## TiMoSSe2Te in Pm, 1 + 1 superlattice
DFT-LDA results
density of states within about 0.4 eV of the Fermi energy: 0.364 states/eV per atom

## monoclinic Na2S3Sb2Te in Cm
GGA-PBE results
mean atomic volume: 26.2 Å3/atom

## Co2Ni2Si3Ge in P1, 2 + 2 superlattice
GGA-PBE results
density of states within about 0.4 eV of the Fermi energy: 0.338 states/eV per atom

## monoclinic Cu3Ir2Ni3 in P2/m, superlattice with 3/3 periodicity
PET-OMat-S (machine-learned potential) results
mean atomic volume: 12.4 Å3/atom